At the r2SCAN level, the silver cadmium aluminum telluride AgCdAlTe3 (C2221, no. 20) (temperature: 300) shows a lattice thermal conductivity along the most conductive direction at room temperature (BTE, r2SCAN) of 2.10 W m-1 K-1, an isotopically pure average lattice thermal conductivity at room temperature (r2SCAN, BTE) of 1.80 W m-1 K-1, a four-phonon contribution to the total scattering rate of heat-carrying phonons at room temperature (BTE, r2SCAN) of 21.8 %, a Λ_50 at room temperature (phonon BTE, r2SCAN) of 103.8 nm, a κ_lat along the a axis at room temperature from the phonon Boltzmann equation in r2SCAN of 1.55 W m-1 K-1 and a κ_lat,b (300 K, BTE, r2SCAN) of 1.75 W m-1 K-1.

At the r2SCAN+rVV10 level, the silver magnesium gallium sulfide AgMg2GaS4 (I-42m, no. 121) shows a lattice thermal conductivity along the most conductive direction at room temperature (BTE, r2SCAN) of 3.63 W m-1 K-1.

At the r2SCAN+rVV10 level, Cu2SiSe3 (Cc, no. 9) shows a lattice thermal conductivity along the most conductive direction at room temperature (BTE, r2SCAN) of 4.11 W m-1 K-1.

According to r2SCAN, CuBe2GaS4 (I-42m) has a lattice thermal conductivity along the most conductive direction at room temperature (BTE, r2SCAN) of 21.30 W m-1 K-1.